Q: What does evGW@r²SCAN give for β-selenious anhydride (under biaxial strain of +0.8% in the (001) plane)?
A: The calculated band-gap energy is 6.29 eV.

Task: estimate the DD-RSH-CAM result for tetragonal CHN (4.5 GPa).
Answer: calculated band-gap energy 9.93 eV

Task: estimate the mBEEF result for ordered In0.5Al0.5Se in Cc.
Answer: calculated band-gap energy 1.78 eV

Task: estimate the HSE06 result for ZnSiN2 in P3m1 (at 6 GPa).
Answer: calculated band-gap energy 2.24 eV